Simulation summary

Task: estimate the DFT-r2SCAN result for the (10-10) face of In<sub>3</sub>PdRu<sub>2</sub>Sc<sub>3</sub> in P-62m (thickness t = 19.8 Å).
Answer: work function 3.79 eV

Task: estimate the DFT-r2SCAN result for the (110) face of W<sub>3</sub>V in Fm-3m (thickness t = 4.4 Å).
Answer: work function 4.73 eV

Q: What does DFT-PBEsol give for the (11-20) face of MnSe in P6<sub>3</sub>/mmc (thickness t = 3.8 Å) (remark: not the ground state)?
A: The work function is 4.71 eV.

Task: estimate the r²SCAN+SOC result for the (001) face of Zn<sub>2</sub>Pd<sub>8</sub>As in Immm (thickness t = 13.2 Å).
Answer: work function 4.94 eV

Task: estimate the v2-sregTM result for the (100) surface of TaRuCo2 in I4/mmm (5.5 Å film).
Answer: work function 4.66 eV

Task: estimate the DFT (LDA) result for the (001) face of TiNi in P2<sub>1</sub>/m (thickness t = 18.6 Å).
Answer: work function 4.13 eV

Task: estimate the DFT (LDA) result for a slab cut parallel to the (101) plane of Sr<sub>2</sub>Sb<sub>2</sub>Te (approximately 12 Å thick, indexed in the unit cell of the ordered structure) (remark: doubtful).
Answer: work function 2.84 eV

Q: What does DFT (LDA) give for the (111) surface of Cu2P in Fm-3m (15.6 Å film)?
A: The work function is 5.22 eV.

Task: estimate the HISS result for the (110) face of Ir<sub>8</sub>Ru in I4/mmm (thickness t = 17.2 Å).
Answer: work function 5.85 eV

Task: estimate the DFT-r2SCAN result for the (100) face of Ga<sub>4</sub>Sr<sub>3</sub> in Immm (thickness t = 6.4 Å).
Answer: work function 2.81 eV

Q: What does DFT-r2SCAN give for the (10-11) face of Al<sub>4</sub>Cu in R-3m (thickness t = 9.7 Å)?
A: The work function is 4.21 eV.

Task: estimate the DFT-PBEsol result for a slab cut parallel to the (001) plane of Zr<sub>3</sub>As<sub>2</sub> (≈10 Å thick, Zr → Hf substitution at the outermost Zr sites).
Answer: work function 4.06 eV

Task: estimate the DFT-HSE06 result for a (001) film of Ta4NbC5 (about 9 Å thick, with V for the outermost Ta).
Answer: work function 4.04 eV

Task: estimate the BEEF-vdW result for a slab cut parallel to the (001) plane of Ti<sub>3</sub>SiC (approximately 12 Å thick, indexed in the unit cell of the ordered structure).
Answer: work function 4.18 eV

Q: What does BEEF-vdW give for the (0001) face of Cu<sub>2</sub>Ir<sub>3</sub> in R-3m (thickness t = 10.7 Å)?
A: The work function is 5.92 eV.

Q: What does MS-PBEl give for the (010) face of In<sub>6</sub>YLa<sub>5</sub> in Immm (thickness t = 7.7 Å)?
A: The work function is 3.50 eV.

Task: estimate the DFT-r2SCAN result for a (001) film of MoCoNi2 (about 8 Å thick ({0001} on the underlying hexagonal axes), with Pt for the outermost Co).
Answer: work function 5.30 eV

Task: estimate the DFT (LDA) result for the (10-10) face of Zn<sub>3</sub>Ni<sub>2</sub>IrZr<sub>3</sub> in P-62m (thickness t = 12.2 Å).
Answer: work function 3.55 eV

Q: What does mBEEF give for a sheet of Ti3Te2 in I4/mmm (2 layers)?
A: The work function is 4.34 eV.

Q: What does WC give for a (110) film of GaAlGe (about 11 Å thick (on the ordered crystal's own axes), with Mg for the outermost Al)?
A: The work function is 3.49 eV.

Q: What does DFT-HSE06 give for the (11-20) face of Ga<sub>4</sub>CuIr<sub>2</sub>Sr in R-3m (thickness t = 4.2 Å)?
A: The work function is 3.09 eV.

Q: What does DFT-r2SCAN give for the (0001) face of Rh in R-3m (thickness t = 4.4 Å)?
A: The work function is 5.19 eV.
In experiments on Rh (fcc, Fm-3m), the work function is 4.98 eV (298 K).

Q: What does DFT-PBEsol give for the (110) face of half-Heusler IrZrAs in F-43m (thickness t = 4.3 Å)?
A: The work function is 3.77 eV.

Task: estimate the DFT-r2SCAN result for the (10-10) face of Al<sub>2</sub>Ir<sub>3</sub>Mn in P-3m1 (thickness t = 11.0 Å).
Answer: work function 4.73 eV

Q: What does DFT-r2SCAN give for the (001) face of PdMgCa in Pnma (thickness t = 12.6 Å)?
A: The work function is 2.81 eV.

Q: What does vdW-DF give for the (110) surface of Mn2FeAl3 in P4/mmm (8.0 Å film)?
A: The work function is 4.45 eV.

Q: What does r²SCAN+SOC give for the (110) face of CuMoTi<sub>2</sub> in P4/mmm (thickness t = 6.7 Å)?
A: The work function is 4.41 eV.

Q: What does DFT-PBEsol give for a neutral Sb vacancy (V<sub>Sb</sub>) (site 2 of 2) in a sheet of Sb<sub>2</sub>S<sub>3</sub> (simulation box of 30 atoms)?
A: The work function is 5.39 eV.

Task: estimate the rev-vdW-DF2 result for a (110) film of YPd2Sn (about 7 Å thick).
Answer: work function 3.73 eV

Task: estimate the DFT-PBEsol result for a (100) film of Pt5Ag6 (about 9 Å thick ({211} on the underlying cubic axes), with Ni for the outermost Pt).
Answer: work function 4.75 eV

Q: What does DFT-PBEsol give for the (100) face of Sn<sub>3</sub>Pd<sub>2</sub>Mg<sub>8</sub> in Cmmm (thickness t = 4.3 Å)?
A: The work function is 3.62 eV.

Q: What does DFT-PBEsol give for the (11-20) face of NiCo<sub>5</sub>Ru in R3m (thickness t = 6.3 Å)?
A: The work function is 4.63 eV.